Computed values

We ran vdW-DF3-opt1 on the indium antimonide InSb (space group P4/nmm, #129) and found that its density of states N(E) averaged over approximately E<sub>F</sub> ± 0.2 eV is 0.308 states/eV per atom.
We ran PBEsol on ScZr2Si (space group I-4m2) and found that its density of states N(E) averaged over approximately E<sub>F</sub> ± 0.2 eV is 0.935 states/eV per atom, its average Fermi velocity is 2.880 10⁵ m/s, its Hill-averaged shear modulus G<sub>H</sub> is 39.14 GPa, its VRH Young's modulus is 104.1 GPa, its C<sub>11</sub> is 137.2 GPa and its C<sub>12</sub> is 119.7 GPa.
We ran LAK on the Ca-Au-Pd compound Ca<sub>2</sub>AuPd (space group P4/mmm, #123) and found that its density of states N(E) averaged over approximately E<sub>F</sub> ± 0.2 eV is 0.411 states/eV per atom and its average Fermi velocity is 7.118 10⁵ m/s.
We ran PBEsol on the hafnium tantalum niobium carbide HfTaNbC<sub>3</sub> (space group P3m1, #156) (+2.4% biaxial strain in the (11-20) plane, other dimensions held) and found that its density of states N(E) averaged over approximately E<sub>F</sub> ± 0.2 eV is 0.304 states/eV per atom, its ħω_p (directional average) is 5.579 eV, its product of resistivity and electron mean free path, averaged over directions is 11.35 10⁻¹⁶ Ω m² and its average in-plane normal stress (+ tensile, − compressive) is 15.84 GPa.
We ran PBEsol on the calcium zinc germanide CaZn<sub>3</sub>Ge (space group P4mm, #99) and found that its density of states N(E) averaged over approximately E<sub>F</sub> ± 0.2 eV is 0.251 states/eV per atom, its Hill-averaged shear modulus G<sub>H</sub> is 48.33 GPa, its VRH Young's modulus is 117.0 GPa, its C<sub>11</sub> is 139.6 GPa, its C<sub>12</sub> is 16.28 GPa and its C<sub>13</sub> is 38.94 GPa.
We ran r²SCAN on the calcium silver germanide CaAg<sub>2</sub>Ge<sub>2</sub> (space group I4/mmm, #139) (+2% uniaxial strain along [110]) and found that its density of states N(E) averaged over approximately E<sub>F</sub> ± 0.2 eV is 0.282 states/eV per atom, its strain energy is 1.541 meV per atom and its uniaxial normal stress (compression negative) is 1.142 GPa.
We ran MS1 on the calcium yttrium nickel arsenide CaYNi<sub>2</sub>As<sub>2</sub> (space group P-3m1, #164) and found that its density of states N(E) averaged over approximately E<sub>F</sub> ± 0.2 eV is 0.368 states/eV per atom.
When the Mg-Mo-Cu compound MgMoCu<sub>2</sub> (space group P4/mmm, #123) is calculated with LDA, the density of states N(E) averaged over approximately E<sub>F</sub> ± 0.2 eV is 0.459 states/eV per atom and the average Fermi velocity is 5.533 10⁵ m/s.